DFT results

| Crystal | Symmetry | System | Method | Result | experiment |
|---|---|---|---|---|---|
| triclinic LiFeF₄ | P1̄, No. 2 | - | r2SCAN meta-GGA | magnetic moment 0.00 μB per atom | - |
| Li2WO4 | Cmcm | - | DFT (PBE) | magnetic moment 0.00 μB per atom | - |
| monoclinic PtI₃Cl | Pc, No. 7 | - | r2SCAN+rVV10 | magnetic moment 0.00 μB per atom | - |
| BeNiMnO4 | P4122 | - | r2SCAN+U | shear modulus 120 GPa; Young's modulus 302 GPa | - |
| triclinic Pt₅Cu₄As | P1̄, No. 2 | - | r2SCAN meta-GGA | formation energy -0.14 eV per atom | - |
| CdTe | P4/nmm | - | DFT (PBE) | magnetic moment 0.00 μB per atom | - |
| rhombohedral silver bismuth telluride | R3̄m, No. 166 | - | rev-vdW-DF2 | density 8.11 g/cm³; energy above competing phases 7 meV/atom | AgBiTe2 (phase not stated): density 8.14 g/cm³ (X-ray density) |
| orthorhombic KAgThS₃ | Cmcm, No. 63 | - | an optimally tuned hybrid (PBE-based) | tuned share of exact exchange at short range 31.6 %; spread of the Wannier function that it's tuned on 2.38 Å² | - |
| MnScO(AsO4) | C2/c | - | r2SCAN+U | magnetic moment 0.00 μB per atom | - |
| orthorhombic Ba₂OI₂ | Ibam, No. 72 | - | r2SCAN+rVV10 | magnetic moment 0.00 μB per atom | - |
| trigonal potassium ferrite | P3₁21, No. 152 | transition: Néel | r2SCAN+U fit to orders | Curie-Weiss temperature by the fit to orders -1443 K; magnon bandwidth by the fit to orders 139 meV; magnon speed by the fit to orders 46.0 km/s | - |
| monoclinic Cs₂PbBrF₅ | Cm, No. 8 | - | G₀W₀@HSE06 | least direct gap by G0W0 from HSE06 6.23 eV; excess of the least direct gap over the band gap by G0W0 from HSE06 0.02 eV | - |
| orthorhombic BaAu₂Zn₃ | Cmcm, No. 63 | - | r2SCAN meta-GGA | magnetic moment 0.00 μB per atom | - |
| tetragonal BaCaMo₂O₈ | I4̄, No. 82 | - | HSE06 hybrid DFT | volume 15.0 Å³ per atom | - |
| monoclinic K₂MnI₆ | P2₁/c, No. 14 | - | DFT (PBE) | calculated band gap 0.53 eV | - |
| orthorhombic Sc₂AlSi₂ | Pbam, No. 55 | - | r2SCAN meta-GGA | volume 17.6 Å³ per atom | - |
| monoclinic DyMg₅ | P2₁/m, No. 11 | - | DFT (PBE) | density 3.22 g/cm³; energy above competing phases 7 meV/atom; states at Fermi level 0.64 per eV per atom | - |
| Li2Mg(CO3)2 | R-3 | - | HSE06 hybrid DFT | calculated least direct gap 7.33 eV | - |
| hexagonal BaNiAs | P6̄m2, No. 187 | - | r2SCAN+rVV10 | volume 23.6 Å³ per atom | - |
| orthorhombic MoCoP | Pnma, No. 62 | - | DFT (PBE) | density 8.46 g/cm³; energy above competing phases -106 meV/atom; cohesive energy 5.57 eV/atom; states at Fermi level 0.47 per eV per atom | - |
| monoclinic calcium tetraborate | C2, No. 5 | - | r2SCAN meta-GGA | calculated least direct gap 7.45 eV | - |
| cubic EuIn | Pm3̄m, No. 221 | - | r2SCAN meta-GGA | volume 30.6 Å³ per atom | - |
| rhombohedral BiCd₃I₃ | R3m, No. 160 | - | r2SCAN+rVV10 | density 5.66 g/cm³; energy above competing phases 66 meV/atom; cohesive energy 1.95 eV/atom | - |
| O3-NaTiO2 | R-3m | double counting: fixed, kelvin: 600 | PBEsol+DMFT at 600 K with a fixed double counting, paramagnetic | paramagnet's gap by DMFT 0.0 eV; mass enhancement by DMFT 1.7; electronic heat capacity coefficient γ by DMFT, per formula unit 9.7 mJ/(mol K²); paramagnet's largest lasting local moment along one axis by DMFT 0.4 μB; largest instantaneous local moment along one axis by DMFT 1.38 μB | - |